Calculated properties

## TaSeS, sheet
DFT-PBEsol results
DOS near E_F (about ±0.2 eV): 0.788 states/eV per atom

## HgKNaTe2 [P-4m2]
PET-OMAD-S (machine-learned potential) results
mean atomic volume: 36 Å³/atom